Relaxed structures from a DFT study of RhCl(CO)2 adsorbed on Rh(111) precovered with 5.0 C2H5 per nm²

They can include metastable forms and reference structures, such as a clean host or a free molecule. Learned potentials proposed many of the starting structures, and made any amorphous part.

A slab (C12ClH25O2Rh65), relaxed in rev-vdW-DF2 with the first 32 atoms held:
105
Lattice="10.7803 0 0 -5.3901 9.336 0 0 0 27.5" pbc="T T F"
Rh 0 1.556 6
Rh 2.695 1.556 6
Rh 5.39 1.556 6
Rh 8.085 1.556 6
Rh -1.347 3.89 6
Rh 1.347 3.89 6
Rh 4.043 3.89 6
Rh 6.738 3.89 6
Rh -2.695 6.224 6
Rh 0 6.224 6
Rh 2.695 6.224 6
Rh 5.39 6.224 6
Rh -4.043 8.558 6
Rh -1.348 8.558 6
Rh 1.348 8.558 6
Rh 4.043 8.558 6
Rh 1.347 0.778 8.2
Rh 4.043 0.778 8.2
Rh 6.738 0.778 8.2
Rh 9.433 0.778 8.2
Rh 0 3.112 8.2
Rh 2.695 3.112 8.2
Rh 5.39 3.112 8.2
Rh 8.085 3.112 8.2
Rh -1.347 5.446 8.2
Rh 1.347 5.446 8.2
Rh 4.043 5.446 8.2
Rh 6.738 5.446 8.2
Rh -2.695 7.78 8.2
Rh 0 7.78 8.2
Rh 2.695 7.78 8.2
Rh 5.39 7.78 8.2
Rh 0.004 0.007 10.374
Rh 5.391 0.018 10.368
Rh 8.077 0.02 10.38
Rh 1.346 2.341 10.371
Rh 4.053 2.338 10.383
Rh 6.731 2.338 10.409
Rh 9.427 2.334 10.375
Rh -0.006 4.654 10.381
Rh 2.681 4.674 10.377
Rh 5.398 4.657 10.383
Rh 8.079 4.656 10.368
Rh -1.343 6.98 10.359
Rh 1.33 7 10.362
Rh 4.019 6.999 10.361
Rh 6.722 7.006 10.379
Rh -2.693 9.324 10.372
Rh 0.006 1.548 12.544
Rh 2.679 1.548 12.496
Rh -1.341 3.908 12.53
Rh 4 3.866 12.518
Rh -2.721 6.222 12.502
Rh 5.366 6.271 12.512
Rh -1.37 8.525 12.494
Rh 1.366 8.551 12.492
Rh 4.041 8.575 12.512
Rh 1.315 3.882 12.623
Rh -0.013 6.233 12.64
Rh 2.692 6.222 12.604
Rh 8.07 1.52 12.67
Rh 5.318 1.56 12.712
Rh 6.698 3.928 12.71
Rh -4.054 8.554 12.662
H -1.091 8.179 14.311
C 3.668 5.912 14.409
H 4.712 6.343 14.436
C -0.344 7.31 14.411
H 3.62 0.994 14.637
C 7.861 1.312 14.598
C 6.786 4.349 14.616
H 3.824 4.821 14.563
C 4.674 1.322 14.733
H 0.079 1.735 14.67
C 1.193 3.643 14.699
H 0.606 7.814 14.686
C -3.909 8.243 14.74
Rh 8.41 3.216 14.782
H -3.549 7.207 14.835
H 5.265 0.442 15.017
H 0.388 4.327 14.993
H 4.702 8.62 14.957
H 1.809 1.603 15.13
H 2.147 4.013 15.091
H -3.092 8.904 15.067
C 0.928 2.253 15.2
O 7.62 0.522 15.449
H -1.811 5.995 15.379
O 6.313 5.028 15.468
H 2.803 7.581 15.533
H 4.26 3.299 15.608
C -0.891 6.548 15.609
C 2.914 6.492 15.599
C 5.61 8.45 15.57
H 1.915 6.047 15.687
C 4.768 2.354 15.835
H -0.166 5.826 16.005
H 5.804 2.576 16.119
H 5.412 7.566 16.194
H -5.089 9.32 16.236
H 0.579 2.278 16.251
H -1.126 7.249 16.432
H 3.461 6.262 16.531
H 4.277 1.936 16.735
Cl -1.704 3.443 16.964

A slab (C12ClH25O2Rh65), relaxed in rev-vdW-DF2 with the first 32 atoms held:
105
Lattice="10.7803 0 0 -5.3901 9.336 0 0 0 27.5" pbc="T T F"
Rh 0 1.556 6
Rh 2.695 1.556 6
Rh 5.39 1.556 6
Rh 8.085 1.556 6
Rh -1.347 3.89 6
Rh 1.347 3.89 6
Rh 4.043 3.89 6
Rh 6.738 3.89 6
Rh -2.695 6.224 6
Rh 0 6.224 6
Rh 2.695 6.224 6
Rh 5.39 6.224 6
Rh -4.043 8.558 6
Rh -1.348 8.558 6
Rh 1.348 8.558 6
Rh 4.043 8.558 6
Rh 1.347 0.778 8.2
Rh 4.043 0.778 8.2
Rh 6.738 0.778 8.2
Rh 9.433 0.778 8.2
Rh 0 3.112 8.2
Rh 2.695 3.112 8.2
Rh 5.39 3.112 8.2
Rh 8.085 3.112 8.2
Rh -1.347 5.446 8.2
Rh 1.347 5.446 8.2
Rh 4.043 5.446 8.2
Rh 6.738 5.446 8.2
Rh -2.695 7.78 8.2
Rh 0 7.78 8.2
Rh 2.695 7.78 8.2
Rh 5.39 7.78 8.2
Rh 5.401 0.015 10.375
Rh 8.088 0.017 10.379
Rh 4.034 2.346 10.354
Rh 6.748 2.342 10.372
Rh 9.425 2.333 10.374
Rh 1.338 2.352 10.364
Rh -2.693 4.68 10.368
Rh 0.006 4.667 10.374
Rh 2.688 4.669 10.386
Rh 5.388 4.671 10.368
Rh -1.365 7.004 10.362
Rh 1.352 6.996 10.384
Rh 4.049 6.99 10.402
Rh 6.73 7.001 10.387
Rh -2.714 9.334 10.352
Rh 5.384 9.317 10.395
Rh -0.021 1.563 12.5
Rh 2.686 1.567 12.473
Rh -1.35 3.864 12.495
Rh 4.015 3.915 12.534
Rh 6.727 3.866 12.514
Rh -1.367 8.583 12.487
Rh 1.311 8.584 12.506
Rh 5.36 1.551 12.65
Rh -2.646 6.228 12.633
Rh -0.017 6.231 12.558
Rh 5.45 6.209 12.583
Rh 2.681 6.27 12.618
Rh 4.034 8.556 12.573
Rh 8.116 1.577 12.732
Rh 1.366 3.91 12.673
Rh -4.04 8.583 12.652
C -1.475 6.308 14.408
H -0.313 6.405 14.364
C 3.025 7.417 14.387
H 3.856 8.228 14.41
C 1.328 0.106 14.569
H 2.265 0.687 14.645
H 0.496 0.845 14.571
C 4.878 1.335 14.571
H 1.118 8.56 14.612
C 1.484 3.465 14.727
C 7.98 1.792 14.827
H 2.299 2.731 14.818
Rh 5.297 3.24 14.784
H -1.736 7.294 14.828
H 7.595 2.831 14.939
H 0.535 2.934 14.88
Cl 5.709 5.63 14.87
H 3.551 6.615 14.926
H 7.152 1.112 15.04
H -1.351 4.218 15.01
O 4.516 0.401 15.228
C 1.849 7.943 15.186
C -1.726 5.181 15.395
H -2.797 5.071 15.607
H 1.268 7.119 15.61
H 2.635 5.037 15.695
H 0.871 5.297 15.723
H 9.485 0.522 15.78
C 9.083 1.543 15.836
H -0.854 2.241 15.753
C 1.659 4.541 15.771
C -4.189 8.574 15.807
H -3.414 7.798 15.861
H 5.616 8.073 15.875
H 2.183 8.584 16.02
H -1.214 5.377 16.356
C 4.546 3.192 16.503
H -4.076 9.214 16.703
H 1.605 4.082 16.777
H 8.669 1.67 16.855
O 4.088 3.071 17.556

A slab (C12ClH25O2Rh65), relaxed in rev-vdW-DF2 with the first 32 atoms held:
105
Lattice="10.7803 0 0 -5.3901 9.336 0 0 0 27.5" pbc="T T F"
Rh 0 1.556 6
Rh 2.695 1.556 6
Rh 5.39 1.556 6
Rh 8.085 1.556 6
Rh -1.347 3.89 6
Rh 1.347 3.89 6
Rh 4.043 3.89 6
Rh 6.738 3.89 6
Rh -2.695 6.224 6
Rh 0 6.224 6
Rh 2.695 6.224 6
Rh 5.39 6.224 6
Rh -4.043 8.558 6
Rh -1.348 8.558 6
Rh 1.348 8.558 6
Rh 4.043 8.558 6
Rh 1.347 0.778 8.2
Rh 4.043 0.778 8.2
Rh 6.738 0.778 8.2
Rh 9.433 0.778 8.2
Rh 0 3.112 8.2
Rh 2.695 3.112 8.2
Rh 5.39 3.112 8.2
Rh 8.085 3.112 8.2
Rh -1.347 5.446 8.2
Rh 1.347 5.446 8.2
Rh 4.043 5.446 8.2
Rh 6.738 5.446 8.2
Rh -2.695 7.78 8.2
Rh 0 7.78 8.2
Rh 2.695 7.78 8.2
Rh 5.39 7.78 8.2
Rh 2.696 0.002 10.346
Rh 1.334 2.346 10.338
Rh 5.38 0.001 10.372
Rh 8.065 0.006 10.401
Rh -1.335 2.347 10.392
Rh 4.03 2.346 10.368
Rh 6.725 2.327 10.392
Rh -2.687 4.681 10.392
Rh -0.004 4.674 10.377
Rh 2.698 4.671 10.375
Rh 5.391 4.665 10.356
Rh -4.035 7.016 10.401
Rh -1.355 6.998 10.407
Rh 1.32 6.992 10.37
Rh 4.039 7.019 10.357
Rh 5.378 9.333 10.371
Rh 0.03 1.549 12.541
Rh 2.716 1.623 12.457
Rh 8.115 1.556 12.544
Rh 1.339 3.907 12.519
Rh 6.707 3.911 12.489
Rh 2.692 6.213 12.493
Rh 5.378 6.214 12.481
Rh 1.331 8.545 12.528
Rh -1.399 8.571 12.533
Rh -0.016 6.224 12.648
Rh -4.065 8.536 12.552
Rh 4.002 8.539 12.626
Rh 5.406 1.564 12.717
Rh -1.346 3.868 12.656
Rh 4.032 3.93 12.721
Rh -2.739 6.229 12.714
H 8.587 1.78 14.335
C 8.775 2.923 14.422
C 0.265 7.091 14.546
H 0.889 8.035 14.496
Cl 1.126 0.594 14.568
H 3.02 7.055 14.563
C 3.765 7.879 14.596
Rh 3.675 0.8 14.726
C 5.522 1.496 14.684
H 7.79 3.332 14.68
C 4.122 4.306 14.79
H 7.02 5.013 14.821
C -3.059 5.863 14.775
H 4.739 7.405 14.796
H -0.743 7.458 14.789
H 4.1 5.398 14.911
H -2.054 5.491 15.012
H 5.116 3.968 15.116
H 2.029 3.758 15.166
H -0.074 2.75 15.479
H 1.858 5.958 15.537
O 6.275 1.795 15.557
C 3.03 3.662 15.618
H 2.432 9.334 15.555
C -1.119 3.028 15.659
C 0.805 6.229 15.668
H 6.23 7.16 15.717
H -2.916 7.832 15.695
C 3.399 8.838 15.71
H 9.558 0.274 15.842
H 3.21 2.572 15.77
H 0.242 5.294 15.762
C -3.486 6.902 15.784
H -1.151 4.054 16.049
C -1.31 9.308 16.365
H 9.261 2.38 16.46
H 2.989 4.1 16.634
H 0.716 6.773 16.627
H 3.333 8.282 16.665
H -3.312 6.505 16.803
O -0.956 8.851 17.367

A slab (C12ClH25O2Rh65), relaxed in rev-vdW-DF2 with the first 32 atoms held:
105
Lattice="10.7803 0 0 -5.3901 9.336 0 0 0 27.5" pbc="T T F"
Rh 0 1.556 6
Rh 2.695 1.556 6
Rh 5.39 1.556 6
Rh 8.085 1.556 6
Rh -1.347 3.89 6
Rh 1.347 3.89 6
Rh 4.043 3.89 6
Rh 6.738 3.89 6
Rh -2.695 6.224 6
Rh 0 6.224 6
Rh 2.695 6.224 6
Rh 5.39 6.224 6
Rh -4.043 8.558 6
Rh -1.348 8.558 6
Rh 1.348 8.558 6
Rh 4.043 8.558 6
Rh 1.347 0.778 8.2
Rh 4.043 0.778 8.2
Rh 6.738 0.778 8.2
Rh 9.433 0.778 8.2
Rh 0 3.112 8.2
Rh 2.695 3.112 8.2
Rh 5.39 3.112 8.2
Rh 8.085 3.112 8.2
Rh -1.347 5.446 8.2
Rh 1.347 5.446 8.2
Rh 4.043 5.446 8.2
Rh 6.738 5.446 8.2
Rh -2.695 7.78 8.2
Rh 0 7.78 8.2
Rh 2.695 7.78 8.2
Rh 5.39 7.78 8.2
Rh 8.077 0.006 10.347
Rh 9.43 2.333 10.342
Rh 5.388 0.014 10.352
Rh 10.775 0.002 10.42
Rh 1.355 2.35 10.362
Rh 4.047 2.339 10.411
Rh 6.726 2.346 10.383
Rh 0.012 4.686 10.382
Rh 2.708 4.663 10.387
Rh 5.38 4.669 10.396
Rh 8.079 4.666 10.38
Rh -1.342 7.001 10.368
Rh 1.349 6.986 10.36
Rh 4.044 7.013 10.382
Rh 6.731 7.011 10.364
Rh -2.709 9.332 10.364
Rh -0.009 1.549 12.517
Rh 2.708 1.551 12.536
Rh 8.094 1.588 12.493
Rh -1.373 3.957 12.5
Rh -2.694 6.248 12.515
Rh 2.678 6.207 12.493
Rh 5.408 6.245 12.512
Rh -1.322 8.545 12.489
Rh 1.343 8.563 12.479
Rh 5.391 1.577 12.585
Rh 1.304 3.873 12.636
Rh 6.759 3.929 12.647
Rh 4.022 3.906 12.707
Rh 0.013 6.279 12.726
Rh -4.002 8.575 12.668
Rh 4.038 8.549 12.764
H -0.216 2.036 14.279
C 0.146 3.148 14.266
H 2.516 1.098 14.411
H -0.84 3.717 14.353
C -3.158 9.318 14.447
H -2.179 8.817 14.61
Rh 7.768 0.19 14.702
C 7.127 4.054 14.705
C 3.666 4.464 14.713
H 2.586 4.676 14.676
C 3.832 8.149 14.666
H 4.174 5.431 14.806
C 0.452 6.652 14.75
H 0.799 7.705 14.805
Cl 5.512 1.001 14.896
H 8.122 3.626 14.896
H -3.125 6.165 14.862
H 1.341 6.038 14.96
H 6.394 3.332 15.075
C 6.989 5.416 15.338
H 5.969 5.814 15.28
H 0.437 0.354 15.649
O 4.205 7.452 15.551
C 0.755 3.266 15.664
H -1.076 5.433 15.748
H -1.439 7.17 15.698
C -3.999 9.15 15.705
H 1.629 2.616 15.763
C -0.628 6.436 15.79
H 3.624 2.579 15.857
C 3.964 3.619 15.938
H 1.06 4.293 15.894
H -4.229 8.093 15.886
C 8.436 1.068 16.215
H 5.028 3.595 16.195
H 0.019 2.96 16.425
H 7.276 5.386 16.409
H 1.948 0.193 16.582
H 3.441 4.072 16.802
H -0.192 6.556 16.8
O 8.842 1.648 17.131

A slab (C12ClH25O2Rh65), relaxed in rev-vdW-DF2 with the first 32 atoms held:
105
Lattice="10.7803 0 0 -5.3901 9.336 0 0 0 27.5" pbc="T T F"
Rh 0 1.556 6
Rh 2.695 1.556 6
Rh 5.39 1.556 6
Rh 8.085 1.556 6
Rh -1.347 3.89 6
Rh 1.347 3.89 6
Rh 4.043 3.89 6
Rh 6.738 3.89 6
Rh -2.695 6.224 6
Rh 0 6.224 6
Rh 2.695 6.224 6
Rh 5.39 6.224 6
Rh -4.043 8.558 6
Rh -1.348 8.558 6
Rh 1.348 8.558 6
Rh 4.043 8.558 6
Rh 1.347 0.778 8.2
Rh 4.043 0.778 8.2
Rh 6.738 0.778 8.2
Rh 9.433 0.778 8.2
Rh 0 3.112 8.2
Rh 2.695 3.112 8.2
Rh 5.39 3.112 8.2
Rh 8.085 3.112 8.2
Rh -1.347 5.446 8.2
Rh 1.347 5.446 8.2
Rh 4.043 5.446 8.2
Rh 6.738 5.446 8.2
Rh -2.695 7.78 8.2
Rh 0 7.78 8.2
Rh 2.695 7.78 8.2
Rh 5.39 7.78 8.2
Rh 0.008 0.007 10.374
Rh 5.392 0.016 10.373
Rh 8.079 0.021 10.38
Rh -1.348 2.338 10.37
Rh 1.352 2.339 10.367
Rh 4.054 2.337 10.383
Rh 6.732 2.336 10.415
Rh -0.001 4.657 10.378
Rh 2.685 4.67 10.375
Rh 5.401 4.652 10.383
Rh 8.082 4.659 10.367
Rh -1.344 6.982 10.365
Rh 1.331 7 10.36
Rh 4.021 6.997 10.358
Rh 6.723 7.005 10.38
Rh -2.687 9.321 10.381
Rh 0.023 1.539 12.541
Rh 2.688 1.535 12.5
Rh 3.998 3.848 12.523
Rh -1.341 3.92 12.517
Rh -2.723 6.217 12.511
Rh 5.365 6.259 12.509
Rh -1.365 8.54 12.525
Rh 1.384 8.55 12.491
Rh 4.046 8.563 12.505
Rh 1.31 3.876 12.613
Rh -0.013 6.239 12.632
Rh 2.693 6.208 12.601
Rh 5.336 1.534 12.713
Rh 8.099 1.524 12.681
Rh 6.694 3.92 12.708
Rh -4.05 8.54 12.67
H -0.981 8.309 14.318
C 3.664 5.806 14.391
H 4.717 6.214 14.433
C -0.3 7.372 14.383
H 3.803 4.706 14.535
C 8.187 1.307 14.612
H -0.132 1.766 14.572
H 0.687 7.815 14.64
C 1.102 3.606 14.675
C 6.655 4.165 14.651
H -3.65 6.963 14.72
C -3.897 8.042 14.708
C 5.306 1.39 14.827
Rh 8.437 3.288 14.77
H 5.717 0.397 15.04
H 1.586 1.515 15.016
H 0.335 4.326 14.983
H 4.728 8.343 15.034
H 6.063 2.113 15.135
C 0.753 2.215 15.117
H 2.069 3.91 15.093
H -3.004 8.574 15.063
H 3.601 2.61 15.424
H -1.796 6.111 15.379
O 8.178 0.495 15.475
H 3.294 0.852 15.451
H 2.821 7.466 15.542
C 4.051 1.627 15.623
O 6.029 4.617 15.552
C 2.923 6.375 15.595
C -0.854 6.633 15.592
C 5.678 8.318 15.593
H 1.922 5.937 15.687
H -0.148 5.885 15.971
H -5.024 9.278 16.115
H 0.392 2.208 16.166
H -1.047 7.34 16.421
H 5.578 7.528 16.358
H 3.48 6.131 16.518
H 4.299 1.603 16.703
Cl -1.725 3.622 16.956

A slab (C12ClH25O2Rh65), relaxed in rev-vdW-DF2 with the first 32 atoms held:
105
Lattice="10.7803 0 0 -5.3901 9.336 0 0 0 27.5" pbc="T T F"
Rh 0 1.556 6
Rh 2.695 1.556 6
Rh 5.39 1.556 6
Rh 8.085 1.556 6
Rh -1.347 3.89 6
Rh 1.347 3.89 6
Rh 4.043 3.89 6
Rh 6.738 3.89 6
Rh -2.695 6.224 6
Rh 0 6.224 6
Rh 2.695 6.224 6
Rh 5.39 6.224 6
Rh -4.043 8.558 6
Rh -1.348 8.558 6
Rh 1.348 8.558 6
Rh 4.043 8.558 6
Rh 1.347 0.778 8.2
Rh 4.043 0.778 8.2
Rh 6.738 0.778 8.2
Rh 9.433 0.778 8.2
Rh 0 3.112 8.2
Rh 2.695 3.112 8.2
Rh 5.39 3.112 8.2
Rh 8.085 3.112 8.2
Rh -1.347 5.446 8.2
Rh 1.347 5.446 8.2
Rh 4.043 5.446 8.2
Rh 6.738 5.446 8.2
Rh -2.695 7.78 8.2
Rh 0 7.78 8.2
Rh 2.695 7.78 8.2
Rh 5.39 7.78 8.2
Rh 10.773 0.001 10.383
Rh -1.344 2.33 10.37
Rh 1.328 2.329 10.378
Rh 4.034 2.331 10.351
Rh 6.737 2.342 10.379
Rh -0.016 4.686 10.37
Rh 2.692 4.671 10.352
Rh 5.394 4.669 10.372
Rh 8.079 4.666 10.382
Rh -4.045 7.008 10.357
Rh -1.354 7.008 10.385
Rh 1.33 7.003 10.367
Rh 4.035 7.019 10.376
Rh -2.698 9.328 10.378
Rh -0.007 9.334 10.38
Rh 2.69 9.334 10.374
Rh 2.671 1.564 12.516
Rh 5.369 1.562 12.519
Rh 8.07 1.553 12.512
Rh -1.377 3.895 12.513
Rh 1.353 3.895 12.511
Rh 4.029 3.894 12.503
Rh -2.721 6.227 12.518
Rh 2.692 6.221 12.503
Rh 5.384 6.22 12.519
Rh -4.076 8.565 12.522
Rh 1.323 8.555 12.526
Rh 0.006 6.211 12.65
Rh -0.022 1.578 12.659
Rh 6.706 3.884 12.712
Rh -1.392 8.574 12.67
Rh 4.01 8.554 12.658
H 5.6 1.701 14.716
C -0.342 2.094 14.669
H -0.556 3.18 14.725
C 0.083 5.924 14.722
C 3.856 8.254 14.731
C -1.708 8.87 14.725
C 6.677 3.591 14.814
H 1.503 4.247 14.765
H 3.367 0.582 14.87
H 4.003 7.173 14.884
H 1.67 8.304 14.864
H 9.509 1.585 14.962
H 6.523 4.696 15.032
H -0.823 5.355 14.983
H -3.72 8.039 14.957
H 7.693 3.257 15.057
H 2.233 5.836 15.097
H -0.014 6.933 15.146
H 4.731 8.774 15.147
H 4.587 3.085 15.233
C 1.32 5.236 15.245
H -0.698 8.768 15.156
H 1.749 2.194 15.316
C 5.596 2.649 15.313
H -2.417 6.865 15.252
H 7.853 0.482 15.37
C -2.699 7.924 15.373
C 2.565 8.722 15.374
C 0.793 1.734 15.613
H 0.949 0.649 15.672
H 1.225 5.029 16.33
H 5.756 2.322 16.36
H 2.504 8.384 16.428
H -2.775 8.117 16.462
H 0.551 2.093 16.631
Rh 6.836 4.834 17.022
C 5.085 5.427 17.01
O 3.992 5.787 17.105
Cl -1.78 4.005 17.186
C 7.083 5.582 18.674
O 7.251 6.068 19.701

A slab (C12ClH25O2Rh65), relaxed in rev-vdW-DF2 with the first 32 atoms held:
105
Lattice="10.7803 0 0 -5.3901 9.336 0 0 0 27.5" pbc="T T F"
Rh 0 1.556 6
Rh 2.695 1.556 6
Rh 5.39 1.556 6
Rh 8.085 1.556 6
Rh -1.347 3.89 6
Rh 1.347 3.89 6
Rh 4.043 3.89 6
Rh 6.738 3.89 6
Rh -2.695 6.224 6
Rh 0 6.224 6
Rh 2.695 6.224 6
Rh 5.39 6.224 6
Rh -4.043 8.558 6
Rh -1.348 8.558 6
Rh 1.348 8.558 6
Rh 4.043 8.558 6
Rh 1.347 0.778 8.2
Rh 4.043 0.778 8.2
Rh 6.738 0.778 8.2
Rh 9.433 0.778 8.2
Rh 0 3.112 8.2
Rh 2.695 3.112 8.2
Rh 5.39 3.112 8.2
Rh 8.085 3.112 8.2
Rh -1.347 5.446 8.2
Rh 1.347 5.446 8.2
Rh 4.043 5.446 8.2
Rh 6.738 5.446 8.2
Rh -2.695 7.78 8.2
Rh 0 7.78 8.2
Rh 2.695 7.78 8.2
Rh 5.39 7.78 8.2
Rh 10.772 0.005 10.388
Rh -1.345 2.331 10.372
Rh 1.327 2.328 10.379
Rh 4.034 2.332 10.352
Rh 6.736 2.34 10.376
Rh -0.015 4.687 10.371
Rh 2.693 4.671 10.355
Rh 5.394 4.671 10.369
Rh 8.079 4.669 10.375
Rh -4.044 7.01 10.355
Rh -1.35 7.009 10.389
Rh 1.33 7.004 10.37
Rh 4.035 7.021 10.377
Rh -2.698 9.329 10.379
Rh -0.005 9.333 10.377
Rh 2.691 9.335 10.377
Rh 2.673 1.567 12.519
Rh 5.37 1.568 12.513
Rh 8.06 1.561 12.519
Rh -1.377 3.901 12.508
Rh 1.354 3.894 12.508
Rh 4.037 3.892 12.51
Rh -2.715 6.234 12.512
Rh 2.691 6.222 12.506
Rh 5.384 6.226 12.513
Rh -4.074 8.569 12.524
Rh 1.321 8.559 12.526
Rh -0.028 1.586 12.677
Rh 6.71 3.895 12.694
Rh 0.012 6.207 12.678
Rh -1.385 8.583 12.676
Rh 4.009 8.554 12.672
C -0.346 2.113 14.692
H -0.542 3.202 14.745
C -1.681 8.892 14.735
C 6.726 3.931 14.788
C 0.105 5.922 14.756
C 3.865 8.266 14.751
H 3.399 0.606 14.877
H 1.556 4.277 14.867
H 4.029 7.189 14.93
H 1.681 8.271 14.905
H 9.498 1.612 14.982
H -0.789 5.326 15.011
H -3.689 8.061 14.978
H 7.705 3.506 15.068
H 6.723 5 15.061
H 2.262 5.886 15.115
H 5.563 2.12 15.184
H 4.604 3.623 15.219
H -0.032 6.929 15.172
H -0.666 8.794 15.155
H 4.733 8.805 15.155
H 7.825 0.49 15.323
H 1.748 2.197 15.333
C 1.361 5.277 15.304
H -2.387 6.891 15.273
C -2.669 7.948 15.394
C 2.568 8.734 15.385
C 5.59 3.189 15.465
C 0.792 1.736 15.626
H 0.945 0.65 15.668
H 1.286 5.127 16.4
H -2.743 8.149 16.482
H 2.526 8.453 16.456
H 5.706 3.235 16.567
H 0.567 2.077 16.655
O 2.936 3.191 18.084
C 3.657 3.407 18.959
Cl 5.707 5.773 19.939
Rh 4.785 3.764 20.311
C 4.321 2.118 21.026
O 4.042 1.087 21.46

A slab (C10H25Rh64), relaxed in rev-vdW-DF2 with the first 32 atoms held:
99
Lattice="10.7803 0 0 -5.3901 9.336 0 0 0 27.5" pbc="T T F"
Rh 0 1.556 6
Rh 2.695 1.556 6
Rh 5.39 1.556 6
Rh 8.085 1.556 6
Rh -1.347 3.89 6
Rh 1.347 3.89 6
Rh 4.043 3.89 6
Rh 6.738 3.89 6
Rh -2.695 6.224 6
Rh 0 6.224 6
Rh 2.695 6.224 6
Rh 5.39 6.224 6
Rh -4.043 8.558 6
Rh -1.348 8.558 6
Rh 1.348 8.558 6
Rh 4.043 8.558 6
Rh 1.347 0.778 8.2
Rh 4.043 0.778 8.2
Rh 6.738 0.778 8.2
Rh 9.433 0.778 8.2
Rh 0 3.112 8.2
Rh 2.695 3.112 8.2
Rh 5.39 3.112 8.2
Rh 8.085 3.112 8.2
Rh -1.347 5.446 8.2
Rh 1.347 5.446 8.2
Rh 4.043 5.446 8.2
Rh 6.738 5.446 8.2
Rh -2.695 7.78 8.2
Rh 0 7.78 8.2
Rh 2.695 7.78 8.2
Rh 5.39 7.78 8.2
Rh 8.072 0.008 10.424
Rh 1.335 2.34 10.352
Rh 4.038 2.347 10.364
Rh 6.739 2.337 10.357
Rh -1.354 2.356 10.37
Rh -2.694 4.682 10.384
Rh -0.007 4.672 10.385
Rh 2.69 4.671 10.377
Rh 5.384 4.666 10.359
Rh -1.357 6.984 10.386
Rh 1.327 6.986 10.37
Rh 4.035 7.019 10.365
Rh 6.74 6.994 10.37
Rh -2.698 9.334 10.355
Rh -0.002 9.333 10.358
Rh 5.374 9.334 10.373
Rh 0.01 1.537 12.515
Rh 2.682 1.569 12.509
Rh 5.377 1.556 12.512
Rh 1.328 3.888 12.518
Rh 6.697 3.906 12.486
Rh 2.702 6.193 12.51
Rh 5.374 6.203 12.49
Rh -4.058 8.573 12.521
Rh -1.396 8.583 12.494
Rh 1.341 8.551 12.546
Rh 8.097 1.56 12.572
Rh -1.369 3.882 12.631
Rh -0.017 6.244 12.648
Rh 4.027 3.863 12.681
Rh -2.739 6.258 12.698
Rh 4.042 8.523 12.676
H 8.197 2.019 14.435
H 1.077 8.124 14.428
C 8.802 3.003 14.457
C 0.291 7.287 14.46
H 3.113 6.918 14.61
C 3.937 7.67 14.594
H -0.634 7.822 14.733
C 4.176 3.778 14.77
C -3.068 6.389 14.769
H 4.862 7.089 14.774
H -4.103 8.333 14.838
H 8.076 3.712 14.89
H -0.103 2.01 15.003
H 5.186 3.385 14.983
H 6.854 5.721 14.969
H 3.115 1.897 15.112
H 4.144 4.829 15.103
H -2.168 5.918 15.194
H 2.1 3.346 15.285
C -0.808 2.763 15.403
H 1.549 5.713 15.354
C -3.31 7.762 15.373
H -2.413 8.399 15.364
C 3.111 2.947 15.461
H -0.236 3.687 15.56
C 0.698 6.362 15.607
H 2.816 9.277 15.568
C 3.727 8.678 15.714
H 9.968 0.032 15.793
H -0.145 5.712 15.882
H -1.159 2.403 16.389
H -3.651 7.68 16.424
H 0.968 6.948 16.505
H 3.277 2.927 16.557
H 3.633 8.153 16.685
